First-principles data

indium aluminum arsenide InAl$_{2}$As$_{3}$ (P3m1), on the lattice of GaAl2As3; PET-MAD-S 1.6 (machine-learned potential); incompressibility 87 GPa
ilmenite-type MgGeO3 (R-3), +1.5% uniaxial strain along [11-20], other dimensions held; DFT-LDA; m$_{e}$* 0.34 m₀